Calculated properties

## PtRu6CuAl8 (Pmmm)
WC results
density of states within about 0.4 eV of the Fermi energy: 0.498 states/eV per atom

## CrFeB (Fmmm), lattice fixed to that of MoFeB
GGA-PBE results
density of states within about 0.4 eV of the Fermi energy: 0.957 states/eV per atom
maximum local spin moment: 2.156 Bohr magnetons